Simulation summary

Q: What does GGA-PBEsol give for ordered Mg₀.₅Hg₀.₅Se [R3m, rhombohedral] (remark: without LO-TO splitting)?
A: The highest-frequency Γ mode without LO–TO splitting is 270 cm^-1.

Q: What does GGA-PBEsol give for ZrSi5N8 [Pm]?
A: The direction-averaged hole mass m_h (harmonic mean) is 1.193 m0.

In experiments on unstrained NaBr (NaCl structure, Fm-3m), the band gap is 7.5 eV.
Task: estimate the GGA-PBEsol result for B1 NaBr (+3% (001) biaxial strain).
Answer: calculated lowest direct bandgap 3.914 eV

Task: estimate the LDA result for RbGaCuAs2 [P-4m2] (at 4 GPa).
Answer: unit-cell edge length a 3.761 angstrom, c-axis length 8.187 angstrom, ρ_calc 5.286 g/cm3, mean nearest-neighbour distance 2.586 angstrom, distance from rubidium to the closest atom in its first coordination shell 3.154 angstrom and longest center-to-vertex distance in the Rb coordination polyhedron 3.154 angstrom

Experiment gives SiC (F-43m) a formation enthalpy of -0.338 eV/atom (β, cubic, 298 K).
Task: estimate the GGA-PBEsol result for zinc-blende SiC (remark: doubtful: it includes the strain energy of another functional's geometry).
Answer: ΔE_f -0.26 eV per atom

Task: estimate the GGA-PBE result for T′-Pr₂CuO₄ (biaxially strained by +2.4% in the (001) plane, cell otherwise fixed).
Answer: magnetic moment per atom 0.50 μ_B/atom

Q: What does LAK give for Sc₂In₂AlN₅ [R3m, rhombohedral] (-2.25% strain along [0001], no Poisson relaxation)?
A: The effective mass of electrons is 0.53 m0.

Task: estimate the HSE06@PBE result for BaSrZr₂O₆ [P4/mmm, tetragonal] (-2.4% (110) biaxial strain).
Answer: calculated electronic band gap 4.96 eV

In experiments on unstrained BeTe (F-43m), the smallest direct gap is 4.2 eV.
Task: estimate the GGA-PBE result for wurtzite BeTe [P63mc] (-1.2% biaxial strain in the (0001) plane).
Answer: calculated lowest direct bandgap 2.869 eV

Task: estimate the GGA-PBEsol result for CrMoN₂ [Cm, monoclinic] (+2.4% (100) biaxial strain).
Answer: calculated electronic band gap 0.00 eV

Task: estimate the GGA-PBEsol result for Co₃NiV₈ [Pm3̄m, cubic].
Answer: ΔE_f 0.40 eV per atom

Q: What does GGA-PBE give for YScN2 [P4/mmm]?
A: The B_0 is 175 GPa.

Task: estimate the GGA-PBE result for ZnSnO₃ [C2/m, monoclinic] (P = 3 GPa).
Answer: unit-cell edge length a 12.93 angstrom, length of lattice vector b 3.259 angstrom, c-axis length 6.102 angstrom, ρ_calc 6.176 g/cm3, mean nearest-neighbour distance 1.974 angstrom and distance from tin to the closest atom in its first coordination shell 1.994 angstrom

Q: What does r²SCAN give for Pd₄Au₃Ag₂Sn₃ [P3̄m1, trigonal] (-1.2% (112̄0) biaxial strain)?
A: The strain along the (112̄0) plane normal is 1.458 %.

Task: estimate the PBE+D3 result for In2PBr [Pmn21] (+1.5% uniaxial strain along [100]).
Answer: calculated lowest direct bandgap 0.795 eV

Task: estimate the PET-OMat-S (machine-learned potential) result for HfTi₃CN₃ [Amm2, orthorhombic].
Answer: volume 10.3 A^3/atom

Task: estimate the PET-OMAD-S (machine-learned potential) result for ordered HfSi₀.₇₅Ge₀.₂₅ [Cmmm, orthorhombic].
Answer: lowest optical-branch frequency at the BZ center (negative for an imaginary mode) 89.01 cm^-1

In the lab, unstrained ZrRuSi (Fe2P type, P-62m) shows a band gap of 0 eV (a metal, no gap).
Q: What does GGA-PBE give for ZrRuSi [P6̄2m, hexagonal] (+3% (112̄0) biaxial strain)?
A: The calculated electronic band gap is 0.00 eV.

Task: estimate the GGA-PBE result for LiBiZr₂S₆ [Pmm2, orthorhombic].
Answer: calculated lowest direct bandgap 1.494 eV

Q: What does rigid-ion Morse (force field) give for Sr2TiSnO6 [Fm-3m] (-0.8% uniaxial strain along [110])?
A: The volume is 12.7 A^3/atom.

Task: estimate the SevenNet-0 (machine-learned potential) result for WNb₂ [Fmmm, orthorhombic].
Answer: ΔE_f -0.10 eV per atom

Task: estimate the SevenNet-l3i5+D3(BJ) (machine-learned potential) result for HfSnS₄ [P2/m, monoclinic] (+1.5% (100) biaxial strain) (remark: without LO-TO splitting).
Answer: highest-frequency Γ mode without LO–TO splitting 319 cm^-1

Q: What does LAK give for ordered In₀.₅Al₀.₅N [P3m1, trigonal] (+0.5% (0001) biaxial strain)?
A: The direction-averaged hole mass m_h (harmonic mean) is 0.570 m0, the ΔE vs. the undeformed cell is 0.540 meV per atom and the mean in-plane stress (negative in compression) is 1.661 GPa.

Q: What does HSE06@PBE give for GeSi2 [P-3m1] (+1.2% uniaxial strain along [1-100])?
A: The calculated lowest direct bandgap is 1.745 eV.

Task: estimate the r²SCAN result for TiSiN₂O [P2₁, monoclinic] (biaxially strained by +4.5% in the (001) plane, cell otherwise fixed).
Answer: calculated electronic band gap 2.47 eV

Measurements on Ba (Im-3m) find a band gap of 0 eV (bcc, a metal, no gap).
Q: What does r²SCAN give for Ba [Im-3m]?
A: The calculated electronic band gap is 0.00 eV.

Task: estimate the r²SCAN result for an atomically thin sheet of Sb₂Te₃ (biaxial strain ε_∥ = -1%) (remark: without LO-TO splitting).
Answer: highest-frequency Γ mode without LO–TO splitting 179 cm^-1

Q: What does r²SCAN give for xanthoconite Ag₃AsS₃ (-3% strain along [001], no Poisson relaxation)?
A: The ΔE vs. the undeformed cell is 3.306 meV per atom and the axial stress under uniaxial loading (tensile positive) is -1.611 GPa.

Q: What does SCAN give for CrO [P4₂/mmc, tetragonal] (-0.8% (001) biaxial strain)?
A: The magnetic moment per atom is 0.00 μ_B/atom.

Task: estimate the GGA-PBEsol result for MnAuNiIn [F4̄3m, cubic] (under +3.38% shear between [110] and [001]).
Answer: magnetic moment per atom 1.00 μ_B/atom

Task: estimate the PET-OMat-S (machine-learned potential) result for CrAuZn₂ [P4/mmm, tetragonal] (remark: not the ground state).
Answer: ΔE_f 0.03 eV per atom

Q: What does MACE-MPA-0 (machine-learned potential) give for NbRuSi [F4̄3m, cubic]?
A: The B_0 is 242 GPa.